Simulation summary

According to MACE-MPA-0 (machine-learned potential), Rb$_{2}$Cu$_{2}$Ti$_{2}$PN$_{3}$ in Fmm2 (remark: doubtful: the cell and its end members may not have kept one structure) has a RbCuTiN$_{2}$–RbCuTiP$_{2}$ mixing energy (P$\bar{4}$m2 endmembers as reference) of -7.491 meV atom⁻¹.